* amorphous InGaZnO4 generated with a cooling rate of 3 K/ps, Ga atom (bonded to 4 O; 2.64 Å from the defect) at interstitial H (charge -1; as H on metal; nearest metals Ga at 1.6 Å, Zn at 1.8 Å, Zn at 2.5 Å, Ga at 2.6 Å and Zn at 2.7 Å): DFT (r2SCAN) (remark: not checked against measurements; a learned potential made the glass; usually not the lowest form at this charge; without the cell's charged background, about 0.2 eV higher per unit of positive charge; with the core hole its sign may differ) initial-state Ga 1s binding-energy shift (relative to its element's mean in the defect-free film) -0.19 eV, initial-state Ga 1s binding-energy shift (relative to the same atom without the defect) -0.07 eV